DFT results

| Crystal | Symmetry | System | Method | Result |
|---|---|---|---|---|
| kesterite Ag2ZnSnTe4 | - | temperature: 600, bands: hse06, carriers: holes, doping: 19 | strained cells' stresses (r²SCAN) | longitudinal (P-wave) modulus fed into AMSET 64 GPa |
| cadmium diphosphide | I4122 | - | G0W0 from r²SCAN, with spin-orbit coupling where it matters, at 300 K | valence-band density of states mass from G₀W₀ 0.97 m₀ |